Simulation summary

Task: estimate the r2SCAN+U result for CrPuO6 (P42/m) (remark: the magnetic order is undecided).
Answer: highest magnetic moment on any atom 1.60 Bohr magnetons, magnetization 0.16 T and ferromagnetic stabilization energy relative to the lowest competing magnetic order 0.0 meV per magnetic atom

Q: What does r2SCAN give for RuPO4 (Cmcm)?
A: The highest magnetic moment on any atom is 0.60 Bohr magnetons, the magnetization is 0.00 T and the ferromagnetic stabilization energy relative to the lowest competing magnetic order is -6 meV per magnetic atom.

Task: estimate the r2SCAN+U result for K2CoF6 (Fm-3m).
Answer: highest magnetic moment on any atom 3.40 Bohr magnetons and magnetization 0.43 T

Q: What does r2SCAN+U give for Ba3MnO4 (Immm)?
A: The highest magnetic moment on any atom is 3.73 Bohr magnetons, the magnetization is 0.00 T and the ferromagnetic stabilization energy relative to the lowest competing magnetic order is -194 meV per magnetic atom.

Task: estimate the r2SCAN result for Nb3Fe3Be2B (P-62m).
Answer: highest magnetic moment on any atom 1.74 Bohr magnetons, magnetization 0.00 T, magnitude of the spin polarisation of the Fermi-level density of states 0.0 % and ferromagnetic stabilization energy relative to the lowest competing magnetic order -75 meV per magnetic atom

Q: What does r2SCAN give for Cd2MnS3 (Cm)?
A: The highest magnetic moment on any atom is 4.21 Bohr magnetons, the magnetization is 0.00 T and the ferromagnetic stabilization energy relative to the lowest competing magnetic order is -63 meV per magnetic atom.

Task: estimate the r2SCAN result for Cs2FeH5 (Cm).
Answer: highest magnetic moment on any atom 0.07 Bohr magnetons, magnetization 0.00 T and ferromagnetic stabilization energy relative to the lowest competing magnetic order 1 meV per magnetic atom

Q: What does r2SCAN give for LiGdPdPb6 (R3m)?
A: The highest magnetic moment on any atom is 7.19 Bohr magnetons, the magnetization is 0.00 T, the magnitude of the spin polarisation of the Fermi-level density of states is 0.0 % and the ferromagnetic stabilization energy relative to the lowest competing magnetic order is -24 meV per magnetic atom.

Q: What does r2SCAN give for LaZnNTe (P4/nmm) (remark: the magnetic order is undecided)?
A: The highest magnetic moment on any atom is 0.18 Bohr magnetons, the magnetization is 0.02 T, the magnitude of the spin polarisation of the Fermi-level density of states is 48 % and the ferromagnetic stabilization energy relative to the lowest competing magnetic order is 0.0 meV per magnetic atom.

Q: What does r2SCAN+rVV10 give for AgCdUCl6 (P-1)?
A: The highest magnetic moment on any atom is 2.70 Bohr magnetons, the magnetization is 0.17 T and the ferromagnetic stabilization energy relative to the lowest competing magnetic order is 1 meV per magnetic atom.

Task: estimate the r2SCAN result for Ta2Co2NiSi (Ama2).
Answer: highest magnetic moment on any atom 0.22 Bohr magnetons, magnetization 0.13 T, magnitude of the spin polarisation of the Fermi-level density of states 12 % and ferromagnetic stabilization energy relative to the lowest competing magnetic order 1 meV per magnetic atom

Q: What does r2SCAN+U give for Cs2NaNiF6 (C2/m)?
A: The highest magnetic moment on any atom is 0.92 Bohr magnetons and the magnetization is 0.07 T.